[r2SCAN] V_O near the a-ZrO₂/a-Al₂O₃ interface, 5.2 Å into the amorphous Al2O3 from interface 1, total charge +2, reaction: H in the O vacancy + H on a nearby anion → the vacancy + H2 (remark: one path at one site in one model; not checked against measurements): forward activation energy = 0.83 eV
[LAK ΔSCF on r2SCAN geometries] amorphous In-Ga-Zn oxide (In:Ga:Zn = 1:2:1), metal atom (of those within 4 Å) whose 1s level changes most at an O vacancy (charge +2) (remark: not checked against measurements; a learned potential made the glass; some sites include a lasting rearrangement of the glass): 1-standard-deviation spread of the Zn 2p XPS chemical shift over the 12 sites at which that atom is zinc = 0.35 eV
[optB88-vdW//rev-vdW-DF2] reaction Ti(N(CH3)2)2Cl2* → Ti(N(CH3)2)2Cl* + Cl* on Al-terminated Al3Ti(110) precovered with 17.1 H per nm², supercell area of 1.4 nm² (remark: the same calculation in rev-vdW-DF2 missed its lab check on clean surfaces' barriers; the layer rearranges into a higher form than its reference, and a lower one may exist; the barrier may be far too high, as the path may not begin at the reactant's lowest pose; the search may have missed a lower arrangement of the layer): activation barrier relative to the adsorbed reactant = 0.55 eV
[HSE06 on r2SCAN geometries] amorphous phase of In-Ga-Zn-O with 5:1:6 cation stoichiometry, In atom (bonded to 6 O; 2.97 Å from the defect) at interstitial H (charge +1; as a hydroxyl; nearest metals In at 2.4 Å, Zn at 2.5 Å, In at 2.6 Å, In at 2.7 Å and In at 3.0 Å) (remark: such values missed their lab check, which had only other elements; a learned potential made the glass): indium-115 quadrupolar coupling C_Q = -149 MHz
[TASK] substitutional C on an O site with added H near the amorphous SiO₂/amorphous InGaZnO₄ interface, 2.5 Å deep in a-InGaZnO₄, measured from interface 2 (remark: one site in one model; a metastable level in HSE06; the glass itself may hold the carrier; the passivant doesn't stay bonded at the defect; includes a wider rearrangement of the stack; an unsure charge correction; its depth differs with its charge; the same calculation in HSE06 missed its lab check): thermodynamic transition level ε(+6/+5) relative to the valence band maximum of amorphous InGaZnO₄ = 0.89 eV
[RPBE on r2SCAN geometries] tantalum hemicarbide (Ta₂C) (P3̄m1, No. 164), In interstitial (remark: not checked against measurements; it pushes an atom of C off its site): heat of solution of In from bulk indium = 8.79 eV
[RPBE//rev-vdW-DF2] SiHCl3 adsorbed on Si-terminated TaSi2(10-12) precovered with 7.9 Br per nm², 1.53 nm² cell (remark: the same calculation in rev-vdW-DF2 missed its lab check on clean surfaces; the surface itself rearranges; an adsorbed state may be short-lived; the layer has a lower arrangement that the search missed; may include a further rebuilding of the surface): weakening of adsorption relative to the clean surface (positive if weaker) = -0.04 eV
[r2SCAN] diamond cubic silicon, defect pair of a substitutional Se impurity and a substitutional S impurity, μ_tot(q = +2) = 0 μB, μ_tot(q = +1) = 1 μB (remark: such barriers missed their lab check, and real ones can be far lower): non-radiative electron-capture barrier by Marcus theory, starting from charge state +2 = 1.32 eV, hole capture barrier Eb (classical, CCD, initial charge state q = +1) = 1.65 eV, Eb (Marcus), hole capture, q = +1 = 2.10 eV